Computed values

The reaction Ru(dmpd)* + H2 → RuH(dmpd)* + H* (with that H on an atom that held the fragment) on amorphous Si3N4 with 4.3 NH2 and 4.3 NH per nm², carrying the product of N-H* + Ru(dmpd)2 → N-Ru(dmpd)* + Hdmpd (1.16 nm² supercell) was studied in ωB97M-V//r2SCAN+rVV10 (remark: not checked against measurements; its edge-sharing tetrahedra may be unusually reactive; one patch of a glass that a learned potential made; the precursor's own reaction is doubtful; the slab has a lower form), where its surface reaction barrier starting from the adsorbed state equals 0.54 eV, its transition-state energy relative to the separated reactants equals 0.32 eV and its adsorbed-product state energy with respect to the isolated reactants equals -0.53 eV.
The reaction Ru(tmm)(CO)3 → Ru(tmm)(CO)2* + CO (Ru(tmm)(CO)3 = tricarbonyl(trimethylenemethane)ruthenium) at a full inhibitor layer of pyridine (bound by pyridine → C5H4N* + H*; 2.0 per nm²) on amorphous MoO3 with 4.1 × 10¹⁴ OH/cm² (model of Mo native oxide) (1.46 nm² supercell) was studied in rev-vdW-DF2//r2SCAN+rVV10 (remark: not checked against measurements; a structure isn't fully relaxed; its electronic state is in doubt; one patch of a glass that a learned potential made), where its surface reaction barrier starting from the adsorbed state equals 1.68 eV.
The reaction Si(OH)(OtBu)3 → C12H27O4Si* + H* (by O-H scission, and then H2O leaves to the gas; Si(OH)(OtBu)3 = tris(tert-butoxy)(hydroxy)silane) at a full inhibitor layer of (dimethylamino)trimethylsilane (bound by SiMe3(NMe2) + H* → SiC3H9* + C2H7N; 2.8 per nm²) on amorphous SiO2 with 4.1 OH per nm² (1.45 nm² cell) was studied in r2SCAN+rVV10 (remark: an unconfirmed saddle; one patch of a glass that a learned potential made; the slab has a lower form), where its min of the two reacting H-O distances at the TS equals 0.96 Å, its longer of the two reacting H-O distances at the TS equals 2.39 Å, its min of the two reacting O-Si distances at the TS equals 1.66 Å and its longer of the two reacting O-Si distances at the TS equals 2.74 Å.
MoO2Cl2 adsorbed on a full inhibitor layer of benzaldehyde (bound by benzaldehyde → benzaldehyde*; 2.2 per nm²) on bare TiN(100) surface (1.78 nm² supercell) was studied in rev-vdW-DF2//r2SCAN+rVV10 (remark: not checked against measurements; its electronic state is in doubt), where its adsorption energy for molecular (undissociated) adsorption, negative if favourable equals -1.39 eV.
Within transition-state theory on r2SCAN+rVV10, the reaction Ta(NtBu)(NMe2)3 → C10H26N4Ta* + H* (by C-H scission; Ta(NtBu)(NMe2)3 = (tert-butylimido)tris(dimethylamido)tantalum) at a full inhibitor layer of aniline (bound by aniline → C6H6N* + ½ H2; 2.7 per nm²) on bare W(110) (1.48 nm² cell, gas at 10 Pa) (remark: not checked against measurements; an unconfirmed saddle; the inhibitors move aside, over an unknown barrier; with estimated vibrations) is found to have an Arrhenius activation energy of the reaction from the adsorbed state at 250 °C of 0.99 eV, a base-10 logarithm of the Arrhenius A factor for reaction from the adsorbed precursor state in s⁻¹ at 250 °C of 9.1, a lg(k/s⁻¹) for the reaction starting from the adsorbed state, 250 °C of -0.4 and a log10 of the probability of reaction per gas-surface collision at 250 °C of -11.4.
Within transition-state theory on r2SCAN+rVV10, (1-ethyl-1,4-cyclohexadiene)(ethylbenzene)ruthenium adsorbed on amorphous Si2N2O with 1.7 NH2, 3.4 OH and 3.4 NH per nm² (1.18 nm² cell, gas at 10 Pa) (remark: not checked against measurements; one patch of a glass that a learned potential made; the slab has a lower form) is found to have a log10 of the equilibrium fractional coverage by the intact molecule at 250 °C, ignoring reactions of -5.8.
Within r2SCAN+rVV10, GeCl4 adsorbed on (110)-oriented silicon terminated with one hydrogen per topmost surface atom (1.25 nm² supercell) is found to have a d(Ge_ads–H_surf), shortest of 3.22 Å.
The reaction AlH3(NMe3) → AlH2(NMe3)* + H* (AlH3(NMe3) = trihydrido(trimethylamine)aluminium) at a full inhibitor layer of aniline (bound by aniline → C6H6N* + ½ H2; 5.4 per nm²) on bare (111) face of copper (1.48 nm² surface unit cell, gas-phase pressure of 10 Pa) was studied in transition-state theory on r2SCAN+rVV10 (remark: not checked against measurements; a lower path may exist; from a constrained structure, not a true saddle; the final products' energy is unknown; with estimated vibrations), where its log10 of the site-normalised net rate (s⁻¹) at 150 °C, parallel reactions not considered equals -44.2, its log10 of the site-normalised net rate (s⁻¹) at 250 °C, parallel reactions not considered equals -35.8 and its log10 of the site-normalised net rate (s⁻¹) at 350 °C, parallel reactions not considered equals -30.0.
The reaction [C5H7O2]* + Hf(NO3)4 → NO3* + [C5H7O2]Hf(NO3)3* at a full inhibitor layer of acetylacetone (enol) (bound by Hacac + OH* → C5H7O2* + H2O; 3.3 per nm²) on amorphous HfO2 with 6.7 OH per nm² (1.19 nm² cell) was studied in r2SCAN+rVV10 (remark: not checked against measurements; one patch of a glass that a learned potential made), where its adsorbed-product state energy with respect to the isolated reactants equals -0.90 eV.
Within transition-state theory on optB88-vdW//r2SCAN+rVV10, the reaction O-[C3H9Si]* + Ru(EtCp)2 → O-Ru(EtCp)* + [C3H9Si]EtCp (Ru(EtCp)2 = bis(ethylcyclopentadienyl)ruthenium) at a full inhibitor layer of (dimethylamino)trimethylsilane (bound by SiMe3(NMe2) + H* → SiC3H9* + C2H7N; 2.8 per nm²), less one molecule per cell, on wurtzite CoO(0001) with 5.7 bridging OH per nm² (a model of cobalt's native oxide) (1.40 nm² cell, gas at 10 Pa) (remark: not checked against measurements; a higher saddle may lie on the way; from a constrained structure, not a true saddle; this method nearly closes the oxide's gap; with estimated vibrations) is found to have a lg(k/s⁻¹) for the reaction starting from the adsorbed state, 250 °C of -24.0.
MoCl5 adsorbed on a full inhibitor layer of aniline (bound by aniline → C6H6N* + ½ H2; 3.9 per nm²), less one molecule per cell, on Mo(110) surface covered by half a monolayer of oxygen on triply coordinated sites in a (2×1) pattern (1.82 nm² supercell) was studied in transition-state theory on optB88-vdW//r2SCAN+rVV10 (remark: not checked against measurements; the adsorbed precursor is ionized, so this holds only at about one per cell; with estimated vibrations), where its Arrhenius activation energy for molecular desorption (400 °C) equals 1.17 eV, its common logarithm of k_des in s⁻¹ for the molecularly adsorbed species leaving intact at 250 °C equals 5.5, its common logarithm of k_des in s⁻¹ for the molecularly adsorbed species leaving intact at 400 °C equals 8.1 and its common logarithm of k_des in s⁻¹ for the molecularly adsorbed species leaving intact at 550 °C equals 9.7.
Within transition-state theory on rev-vdW-DF2//r2SCAN+rVV10, RuO4 adsorbed on a full inhibitor layer of butyltrihydroxysilane (bound by Si(nBu)(OH)3 → SiC4H11O3* + ½ H2; 5.1 per nm²) on bare (0001) face of ruthenium (1.57 nm² surface unit cell, gas-phase pressure of 10 Pa) (remark: not checked against measurements; the adsorbed precursor is ionized, so this holds only at about one per cell; with estimated vibrations) is found to have a log10 of the equilibrium fractional coverage by the intact molecule at 250 °C, ignoring reactions of -5.0.
Within transition-state theory on r2SCAN+rVV10, the reaction Ge-H* + HfCl4 → Ge-HfCl3* + HCl on H-capped germanium (100)-(2×1) surface, one H on each atom of the dimers (1.28 nm² surface unit cell, gas-phase pressure of 10 Pa) (remark: this method missed its lab check on sticking probabilities; with estimated vibrations) is found to have a log10 of the site-normalised net rate (s⁻¹) at 150 °C, parallel reactions not considered of -11.2, a log10 of the site-normalised net rate (s⁻¹) at 250 °C, parallel reactions not considered of -8.9, a log10 of the site-normalised net rate (s⁻¹) at 350 °C, parallel reactions not considered of -7.3 and a log10 of the site-normalised net rate (s⁻¹) at 450 °C, parallel reactions not considered of -6.2.
Within transition-state theory on rev-vdW-DF2//r2SCAN+rVV10, the reaction Co(CO)3(NO) → O* + C3CoNO3* on bare (0001) face of cobalt (0.84 nm² surface unit cell, gas-phase pressure of 10 Pa) (remark: this method missed its lab check on sticking probabilities; with estimated vibrations) is found to have a log10 of the site-normalised net rate (s⁻¹) at 150 °C, parallel reactions not considered of 4.3, a log10 of the site-normalised net rate (s⁻¹) at 250 °C, parallel reactions not considered of 4.2, a log10 of the site-normalised net rate (s⁻¹) at 350 °C, parallel reactions not considered of 4.2 and a log10 of the site-normalised net rate (s⁻¹) at 450 °C, parallel reactions not considered of 4.2.
Within transition-state theory on optB88-vdW//r2SCAN+rVV10, the reaction Ru(tmm)(CO)3 → Ru(tmm)(CO)2* + CO (Ru(tmm)(CO)3 = tricarbonyl(trimethylenemethane)ruthenium) on unpassivated a-Al2O3 slab without adsorbates (1.11 nm² surface unit cell, gas-phase pressure of 10 Pa) (remark: r2SCAN+rVV10 missed its lab check on sticking probabilities; one patch of a glass that a learned potential made) is found to have a log10 of the back-reaction rate constant in s⁻¹ at 250 °C of 12.8 and a log10 of the probability of reaction per gas-surface collision at 250 °C of -3.1.
Pentakis(dimethylamido)tantalum adsorbed on a full inhibitor layer of bis(dimethylamino)dimethylsilane (bound by SiMe2(NMe2)2 → SiC4H12N* + C2H6N*; 1.3 per nm²), less one molecule per cell, on bare cubic TaN(100), distorted (1.54 nm² cell) was studied in r2SCAN+rVV10 (remark: not checked against measurements; its electronic state is in doubt; the ideal slab's distortion is peculiar to this cell), where its adsorption energy for molecular (undissociated) adsorption, negative if favourable equals -2.19 eV.